compound & space group & case & theory & remark & work function [eV] \\
\hline
TiTaSi$_4$ & - & (110) film, roughly 8 angstroms thick, using the ordered phase's crystallographic axes, outermost silicon atoms replaced by germanium & DFT (PBE) & - & 4.3 \\
Hf2TiC3 & I4/mmm & (110) surface, 4.5 Å film & DFT (PBEsol) & - & 3.4 \\
Sb$_2$Se$_3$ & - & neutral Sb antisite on the Se site (SbSe) (3-fold site) in a sheet, simulation box of 35 atoms & revPBE+D3(BJ) & doubtful & 5.1 \\
monoclinic ordered PdGe$_{0.5}$Si$_{0.5}$ & P2$_1$/m & (010) surface plane, 6.9 Å thick layer & DFT (PBE) & - & 4.4 \\
tetragonal VTaO$_4$ & I-4m2 & (100) surface plane, 5.8 Å thick layer & DFT (PBEsol) & - & 3.9 \\
monoclinic Pd$_2$HgCoO$_4$ & C2/m & (100) surface plane, 5.9 Å thick layer & DFT (PBE) & - & 3.7 \\
Sr$_2$CuO$_2$I$_2$ & - & sheet & r2SCAN meta-GGA & - & 6.2 \\
rhombohedral GeSb$_2$SeTe$_3$ & R3m & sheet, 2-layer & rev-vdW-DF2 & doubtful & 5.2 \\
TiAl2 & Cmmm & (100) surface, 9.8 Å film & r2SCAN+D3(BJ)-ATM & - & 4.2 \\
orthorhombic TiSe & Pnma & (001) surface plane, 12.3 Å thick layer & DFT-LDA & - & 4.2 \\
Sn$_2$Si$_2$S$_2$Te$_3$Se$_3$ & - & sheet & HSE03 & doubtful: this k-mesh is coarse for a metal & 5.0 \\
anti-rutile Ti$_2$N & - & (100) surface plane, 4.9 Å thick layer & DFT (PBE) & - & 3.1 \\